{"compound": "P(OMe)3 adsorbed on α-cristobalite SiO2(101) with 4.9 single silanols per nm²", "system": "undissociated, 0.61 molecules/nm²", "method": "HSE06-D3//r2SCAN+rVV10", "remark": "the same calculation in r2SCAN+rVV10 missed its lab check", "adsorption energy E_ads (negative = exothermic) [eV]": -0.87}
{"compound": "W(CO)₆ adsorbed on the clean m-HfO₂(1̄11) surface", "system": "undissociated, 0.76 molecules/nm²", "method": "RPBE-D3//r2SCAN+rVV10", "remark": "not checked against measurements", "adsorption energy E_ads (negative = exothermic) [eV]": -0.53}
{"compound": "H2Se adsorbed on Si0.5Ge0.5(100)-(2×1), with one H on each dimer atom", "system": "coverage 0.82 per nm², intact", "method": "HSE06-D3//r2SCAN+rVV10", "remark": "not checked against measurements; one random arrangement of the alloy", "adsorption energy E_ads (negative = exothermic) [eV]": -0.34}
{"compound": "HNEt2 adsorbed on bare Si(100), with buckled dimers (p(2×2))", "system": "undissociated, 0.85 molecules/nm²", "method": "ωB97M-V//r2SCAN+rVV10", "remark": "the same calculation in r2SCAN+rVV10 missed its lab check", "adsorption energy E_ads (negative = exothermic) [eV]": -2.20}
{"compound": "hexafluoroacetylacetone (enol) adsorbed on bare monoclinic ZrO2(-111)", "system": "undissociated, 0.75 molecules/nm²", "method": "HSE06-D3//r2SCAN+rVV10", "remark": "not checked against measurements; at best metastable, as a reacted form is lower in r2SCAN+rVV10", "adsorption energy E_ads (negative = exothermic) [eV]": -2.48}
{"compound": "CpH adsorbed on Si-terminated NbSi2(10-12)", "method": "rev-vdW-DF2", "remark": "this method missed its lab check", "E_ads (negative if bound) [eV]": -1.39, "formation energy w.r.t. CH₄(g) + H₂(g) [eV]": 4.61}
{"compound": "XeF2 adsorbed on β-Si3N4(0001) with 6.0 OH and 6.0 NH per nm²", "system": "coverage 0.67 per nm², intact", "method": "RPBE-D3//r2SCAN+rVV10", "remark": "not checked against measurements; the surface is metastable, as it has a lower form; at best metastable, as a reacted form is lower in r2SCAN+rVV10", "adsorption energy E_ads (negative = exothermic) [eV]": -0.35}
{"compound": "SiH3(NiPr2) adsorbed on bare C54-TiSi2(001)", "system": "coverage 0.64 per nm², intact", "method": "r2SCAN+rVV10", "remark": "not checked against measurements; the thin slab distorts; the surface is metastable, as it has a lower form; a bond of the surface opens", "adsorption energy E_ads (negative = exothermic) [eV]": -1.54}
{"compound": "MeSH adsorbed on bare W(110)", "system": "undissociated, 0.88 molecules/nm²", "method": "RPBE", "remark": "the same calculation in r2SCAN+rVV10 missed its lab check; at best metastable, as a reacted form is lower in r2SCAN+rVV10", "adsorption energy E_ads (negative = exothermic) [eV]": -0.96}
{"compound": "Si₃H₈ on the Ru/Si-terminated CsCl-type RuSi(110) surface", "method": "rev-vdW-DF2", "remark": "this method missed its lab check; an adsorbate has partly split", "E_ads (negative if bound) [eV]": -3.86, "formation energy w.r.t. SiH₄(g) + H₂(g) [eV]": -3.71}
{"compound": "MoO2Cl adsorbed on Si-terminated Mo5Si3(110)", "method": "optB88-vdW//rev-vdW-DF2", "remark": "the same calculation in rev-vdW-DF2 missed its lab check", "E_ads (negative if bound) [eV]": -4.02, "E_f (vs. Mo(s), HCl(g), H₂O(g), H₂(g)) [eV]": -2.56}
{"compound": "AlCl_ads on rhodium (111)", "method": "optB88-vdW//rev-vdW-DF2", "remark": "the same calculation in rev-vdW-DF2 missed its lab check", "E_ads (negative if bound) [eV]": -3.29, "formation energy referenced to solid Al and gas-phase HCl and H₂ [eV]": -3.09}